{"formula": "La2YCu3O6", "sg": "C2/m", "xc": "DD-r2SCANH", "calculated band-gap energy [eV]": 4.43}
{"formula": "CaGe2Br6", "sg": "R-3m", "xc": "DFT (LDA)", "remark": "doubtful", "hole conductivity effective mass (directional harmonic mean) [mₑ]": 2.067}
{"formula": "Bi2CeLi3", "sg": "P-3m1", "case": "-0.75% biaxial strain in the (10-10) plane", "xc": "DFT (LDA)", "largest local magnetic moment (spin contribution) [Bohr magnetons]": 0.902}
{"formula": "Mo2ZnCaO8", "sg": "I-4", "xc": "SG4", "remark": "doubtful: it includes the strain energy of another functional's geometry", "CaMoO4–ZnMoO4 mixing energy (I41/a endmembers as reference) [meV/atom]": 28.47}
{"formula": "Zn2HgMg2Se5", "sg": "I-4m2", "case": "at 2 GPa", "xc": "DFT (r2SCAN)", "lattice parameter along the a axis [angstrom]": 4.096, "unit cell dimension c [angstrom]": 29.29, "volumetric mass density [g/cm^3]": 5.235, "mean nearest-neighbor separation [angstrom]": 2.491, "d_min(Hg–first shell) [angstrom]": 2.632, "maximum first-shell bond length around mercury [angstrom]": 2.632}
{"formula": "Ga3GdO6", "sg": "R3", "case": "+2.4% uniaxial strain along [0001]", "xc": "PET-OMat-S (machine-learned potential)", "atomic volume [Å³ per atom]": 11.4}
{"formula": "VF5", "sg": "P4/n", "xc": "DFT (LDA)", "calculated band-gap energy [eV]": 3.32}
{"formula": "Ga5P4As", "sg": "R3m", "xc": "AM05", "hole conductivity effective mass (directional harmonic mean) [mₑ]": 0.203}